Calculated properties

- PdPtSe₂S₂ in P1̄, triclinic: PBEsol mean distance from Pt to its 4 nearest neighbours 2.365 Å